{"formula": "bixbyite indium(III) oxide", "sg": "Ia-3, #206", "case": "O_i–Si_In complex, charge 0, spin 1/2, on the In site with 6 O at a mean 2.19 Å, about C1 symmetry, nucleus: In with 6 O at 2.09 to 2.29 Å, 2.25 Å from the atom with the most spin", "xc": "PBEsol on HSE06 geometries", "remark": "this charge is never the stable one; the isotropic part lacks core polarization", "indium-115 isotropic HFC constant [MHz]": -71.1, "axial component of the ¹¹⁵In hyperfine tensor, (A∥ − a_iso)/2 [MHz]": -1.72}